Simulation summary

MnCo2As in I-4
functional: r2SCAN meta-GGA
highest magnetic moment on any atom: 3.29 μ_B
magnetization: 1.44 T
abs((N_↑ − N_↓)/(N_↑ + N_↓)) at E_F: 26 %
energy gain of the FM state over the most stable alternative spin configuration: 22 meV per magnetic atom

Ca3LaAs3 in R3c
functional: r²SCAN+rVV10
magnetic moment: 0.00 μB/atom

MgVCrCuZnSn in Cmcm
functional: r2SCAN meta-GGA
magnetic moment: 0.00 μB/atom

CuZnV2O6 in P-1
functional: r²SCAN+U
remark: the magnetic order is undecided
highest magnetic moment on any atom: 0.82 μ_B
magnetization: 0.00 T
energy gain of the FM state over the most stable alternative spin configuration: -1 meV per magnetic atom

NaAcAlNbO6 in R3
functional: r2SCAN meta-GGA
mass density: 6.56 g/cm^3
E_hull (compound itself excluded from the hull): 25 meV per atom
cohesive energy (E_coh): 6.32 eV per atom

Cr3Zn in Pm-3n, double counting: fixed, bands: pbesol, kelvin: 600
functional: PBEsol+DMFT at 600 K with a fixed double counting, paramagnetic
paramagnetic DMFT band gap: 0.0 eV
correlation-induced mass enhancement calculated with DMFT: 2.14
DMFT Sommerfeld coefficient per mole of formula units: 15.3 mJ/(mol K²)
DMFT persistent local moment: 1.13 μ_B
instantaneous local moment from dynamical mean-field theory: 2.51 μ_B

YO2 in I4/mmm
functional: r2SCAN meta-GGA
mass density: 5.22 g/cm^3
E_hull (compound itself excluded from the hull): 235 meV per atom
cohesive energy (E_coh): 6.26 eV per atom
total DOS at the Fermi energy: 0.20 per eV per atom

FeTcF7 in C2221
functional: r²SCAN+U+rVV10
magnetic moment: 0.00 μB/atom